DFT results

compound  case  functional  remark  ΔE per molecule added, θ = 0 → 0.7 nm⁻² [eV]  ΔE per molecule added, θ = 0.7 → 1.3 nm⁻² [eV]  ΔE per molecule added, θ = 1.3 → 2 nm⁻² [eV]  ΔE per molecule added, θ = 2 → 2.7 nm⁻² [eV]  ΔE per molecule added, θ = 2.7 → 3.4 nm⁻² [eV]  ΔE per molecule added, θ = 3.4 → 4 nm⁻² [eV]
bare Cu(111)  inhibitor layer of 1-hexyne (bound by BuCCH → C6H9* + ½ H2), 1.48 nm² cell  rev-vdW-DF2//r²SCAN+rVV10  r2SCAN+rVV10 missed its lab check on layers' densities and losses  -0.90  -0.94  -0.98  -1.04  -0.79  -0.70